Calculated properties

CdI2-type VTe2 was studied in DFT (LDA), where its density of electronic states g(E) within roughly 0.2 eV on either side of the Fermi level equals 0.895 states/eV per atom, its ⟨vF⟩ equals 2.905 10⁵ m/s, its highest spin magnetic moment among all atomic sites equals 0.013 Bohr magnetons and its spin polarisation near the Fermi level equals -0.56 %.
YHf2Zr intermetallic in Pmm2 (+3.6% uniaxial strain along [001], other dimensions held) was studied in PW91, where its density of electronic states g(E) within roughly 0.2 eV on either side of the Fermi level equals 0.889 states/eV per atom and its ⟨vF⟩ equals 2.730 10⁵ m/s.